First-principles data

Cu0.75Ag0.25CrSe2 in R3m, random alloy by r2SCAN => mean separation between nearest-neighbor copper and chromium atoms 2.80 Å, mean separation between nearest-neighbor copper and selenium atoms 2.46 Å, mean separation between nearest-neighbor silver and chromium atoms 2.95 Å, mean separation between nearest-neighbor silver and selenium atoms 2.62 Å
YGe₁₋ₓCoₓ (x = 0.25) in #63, statistically disordered mixed crystal by r2SCAN => average first-neighbour Ge–Ge interatomic distance 2.63 Å, mean separation between nearest-neighbor germanium and cobalt atoms 2.53 Å, average first-neighbour Co–Co interatomic distance 2.26 Å
(LaₓGd₁₋ₓ)₂O₃ (x = 0.625) in #164, statistically disordered mixed crystal by r2SCAN => mean separation between nearest-neighbor lanthanum and oxygen atoms 2.52 Å, mean separation between nearest-neighbor gadolinium and oxygen atoms 2.45 Å
Ge(Se₁₋ₓSₓ)₂ (x = 0.896) in #43, statistically disordered mixed crystal by r²SCAN+rVV10 => mean separation between nearest-neighbor germanium and selenium atoms 2.35 Å, mean separation between nearest-neighbor germanium and sulfur atoms 2.23 Å
Nb5SeSb3 in I4/m, random alloy by r2SCAN => mean separation between nearest-neighbor niobium and selenium atoms 2.71 Å, mean separation between nearest-neighbor niobium and antimony atoms 2.85 Å
Ga0.75In0.25TaO4 in P2/c, random alloy by r2SCAN => mean separation between nearest-neighbor gallium and oxygen atoms 2.00 Å, mean separation between nearest-neighbor indium and oxygen atoms 2.14 Å
GeₓSn₁₋ₓS (x = 0.75) in #62, statistically disordered mixed crystal by r²SCAN+rVV10 => mean separation between nearest-neighbor germanium and sulfur atoms 2.43 Å, mean separation between nearest-neighbor tin and sulfur atoms 2.64 Å
TiₓSc₁₋ₓRh₃ (x = 0.5) in #221, statistically disordered mixed crystal by r2SCAN => mean separation between nearest-neighbor titanium and rhodium atoms 2.70 Å, mean separation between nearest-neighbor scandium and rhodium atoms 2.76 Å
ZrₓTi₁₋ₓSi (x = 0.5) in #62, statistically disordered mixed crystal by r2SCAN => mean separation between nearest-neighbor zirconium and silicon atoms 2.74 Å, mean separation between nearest-neighbor titanium and silicon atoms 2.68 Å
La₃Nb₀.₂Sb₀.₈O₇ in #63, statistically disordered mixed crystal by r2SCAN => mean separation between nearest-neighbor niobium and oxygen atoms 2.00 Å, mean separation between nearest-neighbor antimony and oxygen atoms 2.00 Å
SrₓCa₁₋ₓWO₄ (x = 0.9) in #88, statistically disordered mixed crystal by r2SCAN => mean separation between nearest-neighbor strontium and oxygen atoms 2.59 Å, mean separation between nearest-neighbor calcium and oxygen atoms 2.51 Å
MgTaBiO₆ in #136, statistically disordered mixed crystal by r2SCAN => mean separation between nearest-neighbor tantalum and oxygen atoms 1.99 Å, mean separation between nearest-neighbor bismuth and oxygen atoms 2.10 Å
Ni1.5Fe1.5Ge in Pm-3m, random alloy by r2SCAN => average first-neighbour Ni–Ni interatomic distance 2.56 Å, mean separation between nearest-neighbor nickel and iron atoms 2.56 Å, mean separation between nearest-neighbor nickel and germanium atoms 2.52 Å, average first-neighbour Fe–Fe interatomic distance 2.54 Å, mean separation between nearest-neighbor iron and germanium atoms 2.58 Å
CrₓTi₁₋ₓB₂ (x = 0.5) in #191, statistically disordered mixed crystal by r2SCAN => mean separation between nearest-neighbor chromium and boron atoms 2.33 Å, mean separation between nearest-neighbor titanium and boron atoms 2.35 Å
(LaₓLu₁₋ₓ)₂O₃ (x = 0.896) in #206, statistically disordered mixed crystal by r2SCAN => mean separation between nearest-neighbor lanthanum and oxygen atoms 2.44 Å, mean separation between nearest-neighbor lutetium and oxygen atoms 2.29 Å
InₓSc₁₋ₓN (x = 0.867) in #186, statistically disordered mixed crystal by r2SCAN => mean separation between nearest-neighbor indium and nitrogen atoms 2.16 Å, mean separation between nearest-neighbor scandium and nitrogen atoms 2.11 Å
YGdO₃ in #206, statistically disordered mixed crystal by r2SCAN => mean separation between nearest-neighbor yttrium and oxygen atoms 2.29 Å, mean separation between nearest-neighbor gadolinium and oxygen atoms 2.32 Å
GaSe₁₋ₓSₓ (x = 0.25) in #194, statistically disordered mixed crystal by r²SCAN+rVV10 => mean separation between nearest-neighbor gallium and selenium atoms 2.45 Å, mean separation between nearest-neighbor gallium and sulfur atoms 2.34 Å
SnTe₁₋ₓAsₓ (x = 0.267) in #225, statistically disordered mixed crystal by r²SCAN+rVV10 => mean separation between nearest-neighbor tin and tellurium atoms 3.14 Å, mean separation between nearest-neighbor tin and arsenic atoms 2.94 Å
SrₓBa₁₋ₓO₂ (x = 0.743) in #139, statistically disordered mixed crystal by r2SCAN => mean separation between nearest-neighbor strontium and oxygen atoms 2.68 Å, mean separation between nearest-neighbor barium and oxygen atoms 2.75 Å
SrCaCuO3 in Immm, random alloy by r2SCAN => mean separation between nearest-neighbor strontium and oxygen atoms 2.56 Å, mean separation between nearest-neighbor calcium and oxygen atoms 2.49 Å
Ag1.5Cu0.5CdGeS4 in Pmn21, random alloy by r2SCAN => mean separation between nearest-neighbor silver and sulfur atoms 2.54 Å, mean separation between nearest-neighbor copper and sulfur atoms 2.33 Å
Mo0.238Nb0.762Si2 in P6222, random alloy by r2SCAN => mean separation between nearest-neighbor molybdenum and silicon atoms 2.67 Å, mean separation between nearest-neighbor niobium and silicon atoms 2.69 Å
Ti₅Se₂Te₂ in #87, statistically disordered mixed crystal by r2SCAN => mean separation between nearest-neighbor titanium and selenium atoms 2.67 Å, mean separation between nearest-neighbor titanium and tellurium atoms 2.82 Å